With HSE06 hybrid DFT, we obtain for interstitial Si near the interface of Si4O5N2 on Si(001) (interface 1, 0.3 Å into a-Si<sub>4</sub>O<sub>5</sub>N<sub>2</sub>, charge +2: bonded to 1 N + 3 Si, charge -2: bonded to 1 O + 2 Si) (remark: one site in one model; one charge is only metastable; includes a wider rearrangement of the stack; a charge may be bound only by the small cell; this method missed its lab check) a trap energy E<sub>T</sub> − E<sub>V</sub> for the 0/-1 transition, referenced to the Si valence band of 2.60 eV, a distance of the (0/-1) trap level below E<sub>C</sub> of Si of -1.47 eV, a defect level (0/-1) above E<sub>V</sub> of a-Si<sub>4</sub>O<sub>5</sub>N<sub>2</sub> of 5.08 eV and an E<sub>CBM</sub>(a-Si<sub>4</sub>O<sub>5</sub>N<sub>2</sub>) − ε(0/-1) of 0.92 eV.
With HSE06 hybrid DFT, we obtain for an O vacancy near the interface of SiO2 on Si(001) (model 3) (0.4 Å into the amorphous SiO2 from interface 1, at a site bonded to 2 Si) (remark: one site in one model; a metastable level; this method missed its lab check) a trap energy E<sub>T</sub> − E<sub>V</sub> for the +2/+1 transition, referenced to the Si valence band of 0.27 eV, a distance of the (+2/+1) trap level below E<sub>C</sub> of Si of 0.86 eV, a defect level (+2/+1) above E<sub>V</sub> of a-SiO<sub>2</sub> of 3.72 eV and an E<sub>CBM</sub>(a-SiO<sub>2</sub>) − ε(+2/+1) of 3.75 eV.